revPBE predicts that niobium on the hafnium site in D023 HfAl3 (space group I4/mmm) (25% Nb-doped) has an average DOS within approximately ±0.4 eV of the Fermi level of 0.320 states/eV per atom. WC predicts that zinc on the aluminum site (5-fold site) in tetragonal BaAl4 (space group I4/mmm) (1 out of 20) has an average DOS within approximately ±0.4 eV of the Fermi level of 0.283 states/eV per atom. PBE predicts that titanium on the rhenium site in hexagonal ReFe3 (space group P63/mmc) (16.7% Ti-doped) has an average DOS within approximately ±0.4 eV of the Fermi level of 1.171 states/eV per atom, a spin polarisation of the electronic states near the Fermi level of -14.49 %, a M_tot per cell of 4.642 Bohr magnetons and a highest spin moment of any atom of 0.338 Bohr magnetons. LDA predicts that a neutral Ta-on-Mo antisite in TaMoTe4 (space group P-6m2) (24-atom cell) (remark: doubtful) has an average DOS within approximately ±0.4 eV of the Fermi level of 0.598 states/eV per atom. SCAN gives the neutral gallium self-interstitial in L12 LuGa3 (32-site supercell) (remark: doubtful) an average DOS within approximately ±0.4 eV of the Fermi level of 0.309 states/eV per atom. PBEsol gives N substituting for O (next to 1 Ir and 2 Pt) in IrPtO4 (space group Cmmm) (1 in 16) an average DOS within approximately ±0.4 eV of the Fermi level of 0.517 states/eV per atom. PBE gives triclinic ordered Hf0.5Zr0.5N (space group P-1) an average DOS within approximately ±0.4 eV of the Fermi level of 0.319 states/eV per atom. LAK predicts that orthorhombic MoReS2Te2 (space group Imm2) has an average DOS within approximately ±0.4 eV of the Fermi level of 0.367 states/eV per atom.